First-principles data

| Formula | Symmetry | Theory | Remark | ΔE_mix vs. Cmcm MgCrO4 and Cmcm MgSO4 [meV atom⁻¹] |
|---|---|---|---|---|
| orthorhombic CrMg2O8S | Amm2 | DFT-HSE06 | doubtful: it includes the strain energy of another functional's geometry | 9.470 |